Calculated properties

- FeCo3Pd3 (Imm2, #44): hybrid DFT (HSE06) near-Fermi-level density of states (DOS, window half-width ≈ 0.2 eV) 0.311 states/eV per atom, electron spin polarization in an energy window around EF -30.64 %, maximum atom-resolved spin moment 3.468 μ_B
- blue gold (AuIn2), chromium-for-gold substitution, 1 out of 8: AM05 near-Fermi-level density of states (DOS, window half-width ≈ 0.4 eV) 0.372 states/eV per atom, electron spin polarization in an energy window around EF -6.77 %, total magnetization of the cell 4.067 μ_B, maximum atom-resolved spin moment 3.749 μ_B
- ordered In0.375Ga0.625Se0.5S0.5 (P3m1, #156), bromine-for-selenium substitution (site 2 of 4), 1 out of 12: r²SCAN+D3(BJ) cell parameter a 3.738 Å, c-axis lattice parameter 32.93 Å, mean dopant-site bond length (CN = 3) 2.897 Å, lattice volume change on a per-atom basis 0.574 %
- ordered Mg0.8Zn0.2Se (R3m, #160): PET-OMat-S (machine-learned potential) enthalpy of formation -1.14 eV/atom
- Pd4Au5, (001)-oriented film, slab thickness ca. 12 Å, Miller indices {100} in the underlying cubic lattice, Zn substitution at the outermost Au positions: DFT (PBEsol) near-Fermi-level density of states (DOS, window half-width ≈ 0.2 eV) 0.523 states/eV per atom
- La3Al4Ge2 (010) surface (C2/m, #12), 6.5-Å-thick slab: PET-OMat-S (machine-learned potential) γ_surf 1.02 J/m^2
- CaYRh2 (P4/mmm, #123), neutral calcium vacancy, supercell size: 32 atoms, reference: pure elements: DFT (r2SCAN) E_form 3.21 eV
- CdI2-type VBr2: r²SCAN+D3(BJ) (remark: not the ground state) cell volume per atom 25.6 Å³ per atom
- L12 Mg3In: MS2 cell volume per atom 22.1 Å³ per atom
- Nb2VAu (110) surface (P4/mmm, #123), 6.8-Å-thick slab: HISS workfunction 4.35 eV
- Sc2Ag3 (I4/mmm, #139), copper-for-silver substitution (next to 9 Ag and 5 Sc), 1 out of 15: vdW-DF-C09 near-Fermi-level density of states (DOS, window half-width ≈ 0.4 eV) 0.709 states/eV per atom
- Y4N2Te3 (C2/m), (010) surface, 8.1 Å film: hybrid DFT (HSE06) valence band maximum below the vacuum level 4.66 eV
- Mg2InBi (Pmmn), Cd substituting for In, 1 in 8: r²SCAN+SOC (remark: doubtful: it includes the strain energy of another functional's geometry) substitution energy E_sub 0.15 eV
- Sr8AuAs5 (I-4, #82): hybrid DFT (HSE06) calculated largest eigenvalue gap in the neighborhood of the Fermi level 1.489 eV, calculated energy of the lowest unoccupied state relative to the highest occupied state 1.489 eV
- ordered ZnS0.25Te0.75 (100) surface (I-42m, #121), 14.7-Å-thick slab: PBEsol+D3 (remark: doubtful: it includes the strain energy of another functional's geometry) γ_surf 0.89 J/m^2
- ordered In0.8Ga0.2P0.4Sb0.6 (P1, #1), zinc-for-indium substitution (site 1 of 4), 1 out of 16: DFT (PBEsol) (remark: doubtful) substitution energy E_sub 0.22 eV
- FrNa2SbS4 (I-42m, #121), tin-for-antimony substitution, 1 out of 4: DFT-LDA total magnetization of the cell 0.997 μ_B, maximum atom-resolved spin moment 0.123 μ_B
- YRhBi2 (P4/nmm, #129), neutral yttrium vacancy, calculated in a cell of 32 atoms: DFT (PBEsol) near-Fermi-level density of states (DOS, window half-width ≈ 0.4 eV) 0.642 states/eV per atom
- BaIn2Te4 (101) surface (P4/nbm, #125), 8.1-Å-thick slab: vdW-DF3-opt2 (remark: doubtful: it includes the strain energy of another functional's geometry) γ_surf 0.50 J/m^2
- SrRu2SiP (I4mm, #107), neutral oxygen interstitial defect, calculated in a cell of 25 atoms: MS-PBEl near-Fermi-level density of states (DOS, window half-width ≈ 0.4 eV) 0.355 states/eV per atom
- GaSF (Pnnm, #58), antimony-for-sulfur substitution, 1 out of 8: TASK total magnetization of the cell 1 μ_B, maximum atom-resolved spin moment 0.385 μ_B
- Y8CTe3S3 (R-3m, #166), phosphorus-for-sulfur substitution, 1 out of 6: DFT-LDA near-Fermi-level density of states (DOS, window half-width ≈ 0.4 eV) 0.480 states/eV per atom
- GeSi12C3 (Cm, #8), aluminum-for-carbon substitution (site 1 of 3), 1 out of 6: DFT (PBEsol) cell parameter a 24.30 Å, cell length b 3.502 Å, c-axis lattice parameter 6.224 Å, mean dopant-site bond length (CN = 4) 2.540 Å, lattice volume change on a per-atom basis 1.134 %
- BaAs2Te2Se6 (P-1, #2), neutral arsenic vacancy, calculated in a cell of 33 atoms: DFT (PBEsol) average outward movement of the atoms coordinating the defect site -0.046 Å, largest host-atom relaxation distance 0.867 Å
- PdNiSn2 (P4mm): vdW-DF2 cell volume per atom 21.3 Å³ per atom
- Sc6MoAs2 (P-62m), (10-10) surface, 18.8 Å film: DFT (r2SCAN) workfunction 2.80 eV
- V4InC2As (11-20) surface (P-6m2, #187), 7.6-Å-thick slab: hybrid DFT (HSE06) workfunction 4.02 eV
- IrCoGe2 (110) surface (P4/mmm, #123), 8.2-Å-thick slab: PBEsol+DMFT max. long-lived d moment (PM state) 0.341 μ_B, largest instantaneous d-shell magnetic moment 1.429 μ_B, effective mass enhancement 1.307
- SiSSe (C2/m, #12), gallium-for-silicon substitution, 1 out of 12: DD-r²SCANH calculated largest eigenvalue gap in the neighborhood of the Fermi level 2.986 eV, total magnetization of the cell 1 μ_B, maximum atom-resolved spin moment 0.143 μ_B
- Y8GaGe3Te4 (R-3m, #166), neutral germanium-on-tellurium antisite defect (site 2 of 2), calculated in a cell of 32 atoms: hybrid DFT (HSE06) near-Fermi-level density of states (DOS, window half-width ≈ 0.4 eV) 0.398 states/eV per atom
- Sc4Sb2AsTe (P2/m, #10), titanium-for-scandium substitution (next to 2 As, 3 Sb and 1 Te), 1 out of 16: hybrid DFT (HSE06) (remark: doubtful: it includes the strain energy of another functional's geometry) substitution energy E_sub 1.40 eV
- FeCoSi (Pnma, #62): DFT (r2SCAN) magnetic moment 0.94 μ_B/atom